DFT results

Q: What does HSE06 ΔSCF on r2SCAN geometries give for a Ga atom (neighbours O at 1.79, 1.82, 1.83 and 1.96 Å; nearest metal Zn at 3.17 Å; 2.59 Å from the defect) at interstitial H (charge +1; as a hydroxyl; nearest metals Zn at 2.5 Å, In at 2.6 Å, Ga at 2.6 Å, Zn at 2.6 Å and Zn at 2.8 Å) in InGaZnO4 (amorphous, low density, 4.75 g/cm³) (remark: not checked against measurements; a learned potential made the glass; includes a lasting rearrangement of the glass; without the cell's charged background, about 0.2 eV higher per unit of positive charge)?
A: The ΔBE(Ga 2p) relative to the Ga mean in the defect-free film is -0.11 eV.